Calculated properties

## AlB2-type MnB2 (P6/mmm), (10-11) surface
DFT (r2SCAN) results
remark: on (10−11), O next to Mn, H to B
energy of H2O's fragments side by side in r2SCAN: -0.01 eV

## BaZnInPb2 (I4mm), (112) surface
DFT (r2SCAN) results
remark: on the In side of (112), next to Ba and In
energy of H2O's fragments side by side in r2SCAN: -0.77 eV